Simulation summary

Task: estimate the DFT (r2SCAN) result for the (11-22) face of Mn$_{3}$Fe$_{2}$Si$_{3}$ (P6$_{3}$/mcm).
Answer: vacuum work function 4.29 eV

Task: estimate the DFT (r2SCAN) result for the (101) surface of FeB4 (Pnnm).
Answer: vacuum work function 4.82 eV

Task: estimate the DFT (r2SCAN) result for the (301) face of Co$_{8}$Zn (I4/mmm).
Answer: vacuum work function 4.98 eV

Task: estimate the DFT (r2SCAN) result for the (107) face of tetragonal YSi$_{2}$.
Answer: vacuum work function 3.89 eV
Experiment gives YSi2 (phase not stated) a work function of 3.26 eV.

Task: estimate the DFT (r2SCAN) result for the (130) surface of ScNi4Si (Cmmm) (no spin).
Answer: vacuum work function 4.51 eV

Q: What does DFT-LDA give for the (211) face of Sc$_{4}$Ru$_{7}$Ge$_{6}$ (Im-3m)?
A: The vacuum work function is 4.34 eV.

Q: What does DFT (r2SCAN) give for the (101) face of NbNi$_{4}$As$_{2}$ (P4$_{2}$/mnm) (without spin polarization)?
A: The vacuum work function is 4.43 eV.

Task: estimate the DFT (r2SCAN) result for the (310) face of CrGa$_{4}$ (Im-3m) (without spin polarization).
Answer: vacuum work function 3.91 eV

Task: estimate the DFT (r2SCAN) result for the (121) face of Fe$_{4}$Ni (I4/m).
Answer: vacuum work function 4.76 eV

Task: estimate the DFT (r2SCAN) result for the (107) face of Nb$_{3}$Al$_{2}$ (I4/mmm).
Answer: vacuum work function 4.28 eV

Q: What does DFT (r2SCAN) give for the (110) face of Fe$_{5}$AlSi$_{4}$ (P4/mmm) (without spin polarization)?
A: The vacuum work function is 4.89 eV.

Q: What does DFT (r2SCAN) give for the (013) face of TiPt$_{2}$ (Immm)?
A: The vacuum work function is 4.82 eV.

Task: estimate the DFT (r2SCAN) result for the (10-11) face of Ta$_{4}$Fe$_{3}$ (P6/mmm).
Answer: vacuum work function 3.75 eV

Q: What does DFT (r2SCAN) give for the (101) face of LiMnH$_{3}$ (Pmmn)?
A: The vacuum work function is 3.40 eV.

Task: estimate the DFT (r2SCAN) result for the (103) surface of Y3GeSe2 (Immm).
Answer: vacuum work function 2.96 eV

Task: estimate the DFT-LDA result for the (11-22) face of Zr$_{5}$Al$_{3}$N (P6$_{3}$/mcm).
Answer: vacuum work function 3.86 eV